{"compound": "TaMnTe2", "space_group": "P2_1/c", "system": "two-dimensional structure, 1 ML", "method": "rVV10", "average DOS within approximately ±0.2 eV of the Fermi level [states/eV per atom]": 0.689, "spin polarization near E_F [%]": 21.06, "maximum local spin moment [Bohr magnetons]": 0.633}
{"compound": "Ti6N2O", "space_group": "P-31m", "system": "neutral missing nitrogen atom, 27-atom host supercell", "method": "OFR2", "average DOS within approximately ±0.4 eV of the Fermi level [states/eV per atom]": 0.692}
{"compound": "Ti2NbAl3", "space_group": "P-3m1", "system": "(11-20) surface, 6.8 Å film", "method": "DFT-LDA", "average DOS within approximately ±0.2 eV of the Fermi level [states/eV per atom]": 1.000}
{"compound": "HfZrCoSi2", "space_group": "C2/m", "system": "neutral interstitial carbon, 30-atom host supercell, chemical potentials taken from the elemental phases", "method": "r²SCAN", "formation energy E_f [eV]": 0.9}
{"compound": "Sc4GaAlN2", "space_group": "P-6m2", "method": "r²SCAN", "average DOS within approximately ±0.2 eV of the Fermi level [states/eV per atom]": 0.522}
{"compound": "DyMn2Ge2", "space_group": "I4/mmm", "expt.": "ordered moment 10.2 μB (for Dy)", "method": "r²SCAN", "average DOS within approximately ±0.2 eV of the Fermi level [states/eV per atom]": 0.833, "spin polarization near E_F [%]": -65.96, "maximum local spin moment [Bohr magnetons]": 4.614}
{"compound": "Al4GeSiO10", "space_group": "Amm2", "system": "nitrogen incorporated on the oxygen sublattice (site 4 of 6), 1 out of 30", "method": "AM05", "theoretical E_LUMO − E_HOMO [eV]": 0.842}
{"compound": "(11-20) Li2NbVSe4 surface", "space_group": "P-6m2", "system": "3.4-Å-thick slab", "method": "GGA-PBEsol", "maximum local spin moment [Bohr magnetons]": 1.883}
{"compound": "(10-10) Sc6Zr2Ag surface", "space_group": "P-62m", "system": "7.3-Å-thick slab", "method": "BEEF-vdW", "E_vac − E_F [eV]": 3.8}
{"compound": "CrPdAs", "space_group": "Pnma", "method": "HSE", "remark": "doubtful: it includes the strain energy of another functional's geometry", "E_f [eV/atom]": -0.5}
{"compound": "Mg4Rh2AuCu", "space_group": "R-3m", "system": "tin incorporated on the magnesium sublattice (14-fold site), 1 out of 16", "method": "r2SCAN+SOC", "remark": "doubtful: it includes the strain energy of another functional's geometry", "energy of substitution [eV]": -0.1}
{"compound": "Fe7Ga3", "space_group": "P-1", "method": "HSE", "average DOS within approximately ±0.4 eV of the Fermi level [states/eV per atom]": 0.362, "spin polarization near E_F [%]": -32.72, "maximum local spin moment [Bohr magnetons]": 2.902}